Y3Ru2Ga4 (#12) was studied in r2SCAN, where its 450 nm reflectance equals 48 %, its 550 nm reflectance equals 50 %, its 633 nm reflectance equals 52 % and its 650 nm reflectance equals 52 %.

MgZr6Zn2 (C2/m) was studied in r2SCAN, where its distance between the nearest magnesium and zinc atoms equals 2.68 Å, its distance between the nearest zirconium and zinc atoms equals 2.88 Å and its shortest Zr–Zr distance equals 3.00 Å.